Calculated properties

| Compound | Case | Theory | Remark | Result |
|---|---|---|---|---|
| thermal ALD of ruthenium on the (10-11) face of ruthenium by sequential exposure to Ru(p-cymene)(chd) and NH3 | doses: 10 Pa for 2 s then 100 Pa for 10 s, with 5 s purges, chd: 1,3-cyclohexadiene, cymene: p-cymene | a mean-field microkinetic model on rev-vdW-DF2 (worse than guessing on published processes) | this model missed its lab check; the model has no sink for the precursor's carbon, so any that stays limits growth; the precursor may go on decomposing, so the real window may end far lower; the film may be impure | lowest temperature of the ALD window (scanned from 50 to 400 °C) 400 °C |
| Rh(acac)(cod)–purge–HCOOH–purge sequence for thermal ALD of Rh on Rh(211) | doses: 10 Pa for 2 s then 100 Pa for 10 s, with 5 s purges, acac: acetylacetonate, cod: 1,5-cyclooctadiene | a mean-field microkinetic model on optB88-vdW//rev-vdW-DF2 (worse than guessing on published processes) | this model missed its lab check; every site acts as a step edge in the model; the precursor already loosens a ligand as it lands; the model has no sink for the precursor's carbon, so any that stays limits growth | lowest temperature of the ALD window (scanned from 50 to 400 °C) 375 °C |
| thermal ALD of Ni on Ni(111) from NiCp(NO), then O2 | doses: 10 Pa for 2 s then 100 Pa for 10 s, with 5 s purges | a mean-field microkinetic model on rev-vdW-DF2 (worse than guessing on published processes) | this model missed its lab check; the growth of metal is probably false, as such processes give oxides; may miss an oxide, with no Hubbard U; the model has no sink for the precursor's carbon, so any that stays limits growth; saturation is unsure, as dense layers rebuild the surface; the precursor may go on decomposing, so the real window may end far lower; the film may be impure | lowest temperature of the ALD window (scanned from 50 to 400 °C) 250 °C |
| thermal ALD of W on W(110) from WBr5, then SiH4 | doses: 10 Pa for 2 s then 100 Pa for 10 s, with 5 s purges | a mean-field microkinetic model on RPBE//rev-vdW-DF2 (worse than guessing on published processes) | this model missed its lab check | lowest temperature of the ALD window (scanned from 50 to 400 °C) 50 °C; highest temperature of the ALD window (scanned from 50 to 400 °C) 400 °C |